Formula, Space group, Method, Formation energy [eV per atom]
Zr₃GaN, "Cmcm, orthorhombic", r²SCAN, -1.19
K4CuPu3O12, I4/mmm, r²SCAN+U, -2.29
ScMgPtZn, "F4̄3m, cubic", r²SCAN, -0.76
SrPb2NpO6, R3, r²SCAN, -2.38
Th, Fm-3m, r²SCAN, 0.00
SrZnIn, "C2/m, monoclinic", r²SCAN, -0.44
Sc₆IrAg₅, "Cmmm, orthorhombic", r²SCAN, -0.42
elemental rhodium (Rh), "R3̄m, rhombohedral", r²SCAN, 0.03
VAgZn2, P4/mmm, r²SCAN, -0.06
CuIrS₂, "P2/m, monoclinic", r²SCAN, -0.35
La₂Mg₄RhAg, "Amm2, orthorhombic", r²SCAN, -0.36
Ag₂NbV₂S₆, "P1̄, triclinic", r²SCAN, -0.89
ReRh2Pt2, I4/mmm, r²SCAN, -0.12
Cu15Ga, P4/mmm, r²SCAN, -0.02
ScPtGaAl, "Amm2, orthorhombic", r²SCAN, -1.00
Pd₇BiP₂, "I4/mmm, tetragonal", r²SCAN, -0.42
SrAlCmO₄, "I4mm, tetragonal", r²SCAN, -3.36
MgCr4O8, R-3m, r²SCAN+U, -2.27
Zr6MnGe2, P-62m, r²SCAN, -0.50
SrMn₃As₃, "P6₃/m, hexagonal", r²SCAN, -0.68
Ca₆Au₅Bi, "Cmmm, orthorhombic", r²SCAN, -0.84
SrSn₂Bi₂, "P2₁/m, monoclinic", r²SCAN+rVV10, -0.35
Tl₂Cu₂PuS₄, "C2/m, monoclinic", r²SCAN, -0.92
AgS2O6Cl2, P-1, r²SCAN+rVV10, -0.97